PBE gives anti-CdI2-type tantalum hemicarbide a density of states within about 0.2 eV of the Fermi level of 0.239 states/eV per atom, a Drude plasma energy (mean over directions) of 3.551 eV, a Drude plasma energy (in the basal plane) of 3.409 eV, a Drude plasma energy (along c) of 3.819 eV, a resistivity times mean free path, ρλ (mean over directions) of 23.03 10⁻¹⁶ Ω m² and a resistivity times mean free path, ρλ (in the basal plane) of 24.98 10⁻¹⁶ Ω m².